Simulation summary

Crystal	Symmetry	Case	Method	Remark	ΔE_H* − ΔE_S* (RPBE) [eV]
SmNi2Sn2	#129	-	RPBE	+1.69 eV and +1.71 eV on other faces	1.47
Hf2ZnN	#194	slab: large	RPBE	+2.12 eV on another face	1.81
LaCu3Si2	#12	-	RPBE	+1.55 eV on another face	1.81
DyCoSi2	#63	-	RPBE	+1.77 eV on another face	1.48